Simulation summary

When a surface Cu atom (bonded to 9 Cu, and to Al of the adsorbate; 0.1 Å below the adsorbate-free surface's top heavy atom) beside intact adsorbed Al(OMe)3 on Cu(111) (clean surface) (coverage = 1.14/nm2) is calculated with r2SCAN+rVV10, the smallest bond length d(Cu–Cu) is 2.44 angstrom, the longest Cu–Cu bond is 2.59 angstrom and the Cu–Al(ads) bond length is 2.46 angstrom.